First-principles data

r²SCAN with HSE06's shift gives amorphous 75TiO2-25Nb2O5 (mol%) (remark: a learned potential made the glass) a calculated Tauc bandgap Eg of 4.05 eV and a refractive index at a wavelength of 633 nm of 2.344. r²SCAN with HSE06's shift predicts that amorphous 65.3Ta2O5-34.7PbO (mol%) (remark: a learned potential made the glass) has a calculated Tauc bandgap Eg of 4.38 eV and a refractive index at a wavelength of 633 nm of 2.170. DFT-HSE06 gives amorphous 36.4Al2O3-45MgO-18.6Ta2O5 (mol%) (remark: a learned potential made the glass) a calculated Eg including tail states of 5.29 eV. DFT-r2SCAN predicts that amorphous Si86B14 oxide (remark: a learned potential made the glass) has a static relative permittivity εr of 3.67. r²SCAN+rVV10 gives a-Zr0.92La0.08O1.817N0.096 (remark: a learned potential made the glass) a density (d) of 5.569 g/cc, an elastic modulus (E) of 137 GPa, an average cation coordination number of 6.48, a mean bond distance of 2.166 Å and a ΔE_form of -3.57 eV/atom. r²SCAN with HSE06's shift predicts that amorphous 50SiO2-16.7Al2O3-11.5B2O3-21.8GeO2 (mol%) (remark: a learned potential made the glass) has a calculated Tauc bandgap Eg of 5.91 eV and a refractive index at a wavelength of 633 nm of 1.502. DFT-r2SCAN gives a-Si36Ge14S50 (remark: a learned potential made the glass) a static relative permittivity εr of 8.06. r²SCAN+rVV10 predicts that a-C65B25N10 (3.268 g/cm3) (remark: a learned potential made the glass) has an elastic modulus (E) of 741 GPa, an average number of nearest neighbors per atom of 4.00, a mean bond distance of 1.554 Å, a ΔE_form of 0.369 eV/atom and a pressure P of 26 GPa.